First-principles data

- W2MoSi6 [C222, orthorhombic]: PET-OMat-S (machine-learned potential) shear modulus (Hill average) 128.1 GPa, Young's modulus (Hill average) 318.7 GPa
- α-cristobalite SiO2 [P43212]: MACE-MPA-0+D3(BJ) (machine-learned potential) formation energy -2.99 eV per atom; vs experiment: formation enthalpy = -909.5 kJ/mol, or -3.142 eV/atom (α-cristobalite, 298 K)
- K2BiNbO6 [Fm-3m, cubic], Zr on the Bi site, 1 in every 4 substituted: GGA-PBEsol (remark: doubtful) net spin moment of the cell 0.311 μB, largest spin moment on one atom 0.015 μB
- TaVSe8 [P422]: TPSS (remark: doubtful: it includes the strain energy of another functional's geometry) formation energy -0.48 eV per atom